Calculated properties

hexagonal Ba₂I₆Sr (P6̄2m) was studied in vdW-DF-cx, where its formation energy equals -1.8 eV per atom.

Within r2SCAN+U, monoclinic F₉ScVZr (P2/m) (remark: the magnetic order is undecided) is found to have a largest atomic moment of 2.14 μB, a magnetisation of 0.16 T, a size of the spin polarisation at Fermi level of 100 % and a lead of parallel spins over the best other order of 0.0 meV per magnetic atom.